Calculated properties

HSE06 at r²SCAN's lattice predicts that a carbon–lanthanum defect pair (C$_{\mathrm{O}}$–La$_{\mathrm{Zr}}$) in HZO (No. 7) (polar orthorhombic phase, alternating Hf and Zr (001) planes, +1 charge state, 4-fold coordinated O site, C1 symmetry) (remark: the structure may be metastable in r2SCAN) has an average distance between the defect C atom and 2 neighboring O atoms of 1.484 Å.